Computed values

bare TiN(100), C atom (in C9H24N3Zr; bonded to 2 H, N and C; C-N 1.45 Å, C-C 1.53 Å; one of 2 alike) of the adsorbed product of the step Zr(NEtMe)4 → Zr(NEtMe)3* + NEtMe*, coverage 0.86 per nm² by RPBE ΔSCF on r2SCAN+rVV10 geometries (remark: its lab check passed, but had no case like this; the product may have lower forms; the hole is probably overscreened in this small cell) → core-level C 1s binding energy (from the Fermi level, calibrated to one measured line) 286.52 eV
low-density amorphous InGaZnO4 (5.24 g/cm³), O atom (neighbours Ga at 1.82 Å (which has 5 O), Ga at 1.89 Å (4 O), In at 2.09 Å (5 O)), 1 eV broadening applied, energies calibrated with the experimental ZnO peak, for defect-free quenched realization 7 after reorganising to a lower-energy structure by r2SCAN with half a core hole (remark: not checked against measurements; a learned potential made the glass) → peak cross-section of the O K-edge absorption (1st of 2 peaks) 0.74 Mb, peak cross-section of the O K-edge absorption (2nd of 2 peaks) 1.39 Mb
splitting of surface-bound AlH(acac) into AlH* and acac* at Pt(111), acac: acetylacetonate by r2SCAN+rVV10//rev-vdW-DF2 (remark: the same calculation in rev-vdW-DF2 missed its lab check; a pose with a barely broken bond is lower; DFT didn't follow the whole path) → activation barrier from the adsorbed reactant 1.38 eV
adsorbed niobium cluster of 6 atoms on clean monoclinic HfO2(-111), energetically preferred 3D or upright adsorption geometry by r2SCAN+rVV10 → shortest Nb-Nb distance within the cluster 2.29 Å, shortest distance to a surface O atom 2.14 Å, net Bader charge on the cluster 1.14 e, net Hirshfeld spin moment on the cluster 0.1 μB, adhesion energy against the free cluster frozen in this shape (positive if bound) 8.74 eV
Al3Ru2 (space group I4/mmm, No. 139), Os2Al3 prototype, fully relaxed shear in the (001)[010] slip system by PBEsol → true shear stress (at 1.4% shear strain) 1.68 GPa, true shear stress (at 3.5% shear strain) 4.20 GPa, true shear stress (at 7% shear strain) 8.21 GPa, true shear stress (at 10.5% shear strain) 11.8 GPa, true shear stress (at 14% shear strain) 14.8 GPa, true shear stress (at 17.5% shear strain) 16.2 GPa
reaction CpH* → (Cp)* + H* on Al/Cu-terminated η2-CuAl(001) (axes b < c < a) by r2SCAN+rVV10//rev-vdW-DF2 (remark: not checked against measurements) → reaction energy (each species adsorbed separately) 0.29 eV
bare Al(111), ordered monolayer of the alcohol C8H18O (R-OH → RO* + ½ H2, R = octyl), 4.15 molecules per nm², 2 per cell by rev-vdW-DF2 (remark: not checked against measurements; a thicker slab binds a little more weakly) → reaction energy per molecule (from the uncoated surface and the gas, negative if favourable) -1.72 eV, reaction energy per area (from the uncoated surface and the gas, negative if favourable) -7.1 eV/nm²
dissociation of adsorbed CCHCHC into 2 adsorbed CHC on the Al/Ru-terminated RuAl(110) surface by optB88-vdW//rev-vdW-DF2 (remark: not checked against measurements) → reaction energy (each species adsorbed separately) 0.37 eV
cubic O3Y2, point defect Ca_Y, charge state 0, total spin 1/2, Y site with CN = 6 (avg. Y–O 2.28 Å), point group ≈ C1 by DD-PBE0 on HSE06 geometries (remark: a lower, rearranged state exists) → net spin on all the Ca atoms 0.00 electrons, net spin on all the O atoms 1.02 electrons, net spin on all the Y atoms -0.02 electrons
aqueous peracetic acid oxidizing the Si-Si bond of the SiGe model cluster Si(OH)3-Si(SiH3)2GeH3, 1 M etchant, +3 explicit H2O, multi-step oxidation by ωB97M-V/C-PCM//B3LYP-D4 (remark: this method missed its lab check; the change with temperature is unreliable) → log10 of the Eyring rate per bond in s⁻¹ (80 °C, 1 mol/L of etchant) -0.4
Si, In_Si-Au_Si associate, charge +1, spin 1/2, about Cs symmetry, nucleus: Si with 4 Si at 2.33 to 2.36 Å, 6.19 Å from the atom with the most spin, mean of 2 alike by DD-PBE0 on HSE06 geometries (remark: the isotropic part lacks core polarization) → isotropic ²⁹Si hyperfine coupling a -5.55 MHz, axial ²⁹Si hyperfine coupling b (A∥ = a + 2b) -3.62 MHz
Cl/Rh(111) (single adatom) by PBEsol → distance to the nearest Rh atom (at the easiest hop's saddle) 2.35 Å, height above the clean surface's outermost atom (at the easiest hop's saddle) 1.95 Å, Bader charge (at the easiest hop's saddle) -0.36 e, magnitude of its Hirshfeld spin moment (at the easiest hop's saddle) 0.00 μB
anatase O2Ti (space group I4_1/amd, No. 141), point defect V_Ti, net spin moment: 2 μB for charge 0, 1 μB for charge -1, metastable defect configuration for charge 0 by DD-r2SCAN (remark: one charge is never the lowest (negative U)) → transition level above valence band (0/-1) 1.35 eV, transition level below conduction band (0/-1) 2.62 eV
TaN (space group P-6m2), Os migration by the vacancy mechanism, on Ta's site, paired with a vacancy of Ta, rich limits set by the pure elements or spontaneous vacancies, ignoring other compounds by r²SCAN (remark: this method missed its lab check; diffusion in real samples may be far faster) → activation energy of diffusion with equilibrium vacancies (Ta-rich) 6.02 eV, activation energy of diffusion with equilibrium vacancies (N-rich) 3.36 eV
alpha-quartz SiO2 (space group P3221), Mg on Si's site next to a vacancy of O, net spin 1 μB at charge +1 and 0 μB at charge 0 by HSE06 + one-dimensional multiphonon theory (remark: the carrier moves to other atoms on the way, and a lower barrier may exist; such values missed their lab check badly, and real capture can be far faster) → direct multiphonon capture cross-section at 300 K (hole capture at charge 0) 2.4e-17 cm², direct multiphonon capture cross-section at 150 K (hole capture at charge 0) 2.4e-17 cm², direct multiphonon capture cross-section at 450 K (hole capture at charge 0) 2.7e-17 cm², direct multiphonon capture coefficient at 300 K (hole capture at charge 0) 1.4e-10 cm³/s, activation energy of the capture cross-section near 300 K (hole capture at charge 0) 0.01 eV
amorphous In-Ga-O with In:Ga = 1:5, Ga atom (bonded to 5 O at 1.85 to 2.03 Å), no defects, quench #6 by r2SCAN with semicore states (remark: such values missed their lab check; a learned potential made the glass) → quadrupole coupling C_Q of ⁷¹Ga 12.0 MHz
surface reaction cod* + O* → cyclo[CCH2CH2CHCHCH2CH2CH]* + OH* on the (100) facet of Ir, cod: 1,5-cyclooctadiene by r2SCAN+rVV10//rev-vdW-DF2 (remark: not checked against measurements) → reaction energy (each species adsorbed separately) -0.45 eV
layered hexagonal AlN co-doped with 12.5 cat% In and 12.5 cat% Y, held flat, cell and ions relaxed to zero stress, single Al36In6Y6N48 SQS cell by r²SCAN (remark: not checked against measurements) → energy relative to the wurtzite phase 263.6 meV per formula unit
AlTi (space group P4/mmm, No. 123), Ar bound to the Al vacancy, argon with 4 Ti and 4 Al in its coordination shell by RPBE on rescaled r2SCAN geometries (remark: not checked against measurements; run without spin, though r2SCAN would give the crystal moments) → binding energy of interstitial Ar to the vacancy (positive if they attract, without zero-point energy) 4.41 eV, binding energy of interstitial Ar to the vacancy (positive if they attract, with zero-point energy from r2SCAN) 4.42 eV
amorphous Ga-Zn oxide (Ga:Zn = 1:2), O atom (neighbours Ga at 1.91 Å (which has 4 O), Ga at 1.94 Å (5 O), Ga at 2.02 Å (4 O), Zn at 2.35 Å (4 O)), defect-free, quenched sample 7, rearranged to a lower form, 1 eV broadening, energy scale calibrated to ZnO's measured peak by r2SCAN with a full core hole (remark: such values missed their lab check; a learned potential made the glass) → onset of the O K-edge absorption (where the cross-section reaches 0.25 Mb) 532.76 eV, centroid of the O K-edge absorption (over 528 to 548 eV) 538.61 eV, peak energy of the O K-edge absorption (1st of 2 peaks) 534.8 eV, peak energy of the O K-edge absorption (2nd of 2 peaks) 537.7 eV
a-InGaZnO (In:Ga:Zn = 2:1:1), O atom (bonded to 2 In, 1 Ga and 1 Zn at 1.87 to 2.36 Å), no defects, quench #8 by r2SCAN with semicore states (remark: such values missed their lab check; a learned potential made the glass) → quadrupole coupling C_Q of ¹⁷O -2.42 MHz
cubic SZn, point defect S_Zn, total magnetic moment 1 μB for q = +1 and 0 μB for q = 0 by DD-r2SCAN (remark: such values missed their lab check) → vertical emission energy if radiative (electron capture at charge +1) 2.43 eV, vertical photoionization energy (electron release from charge 0) 3.55 eV, vertical emission energy if radiative (hole capture at charge 0) 0.38 eV, vertical photoionization energy (hole release from charge +1) 1.51 eV
aqueous reaction in which the HO2⁻ anion oxidizes the germanium–silicon bond of the SiGe model cluster GeH2F-SiH3, 1 M etchant, +3 explicit H2O, multi-step oxidation by ωB97M-V/SMD//B3LYP-D4 (remark: this method missed its lab check; no saddle was found, so a constrained structure stands in for it; in ωB97M-V/SMD it lies below a neighboring minimum, so is no barrier from that side) → Gibbs energy of the first transition state relative to the separated reactants (Ge-O forms, 25 °C) 10.5 kJ/mol
oxygen interstitial near the heterointerface of an amorphous HfO2 film on amorphous InGaZnO4, 0.7 Å into amorphous InGaZnO4 from interface 1, bonded to 1 In + 1 O at charge +1 and to 1 Ga + 1 In + 1 Zn at charge -2 by r²SCAN (remark: one site in one model; shallow levels aren't counted; includes a wider rearrangement of the stack; the defect moves or rebonds away from this site; its depth differs with its charge) → stable charge with the Fermi level at the VBM of amorphous InGaZnO4 1 e, stable charge with the Fermi level at the CBM of amorphous InGaZnO4 -2 e